DFT results

## InPr2Sb4 [P-4m2]
DFT-PBEsol results
remark: 4f moments left out
net magnetization: 0.0 Bohr magnetons per atom

## Ba3S4Sn [Pm-3m]
DFT-HSE06 results
calculated smallest direct band-gap energy E_g,dir: 1.40 eV

## BaCr2F7 [Cc]
DFT-r2SCAN results
net magnetization: 0.0 Bohr magnetons per atom

## Ba3N2O6Zr3 [C2/m]
r²SCAN+rVV10 results
atomic volume: 16 Å^3/atom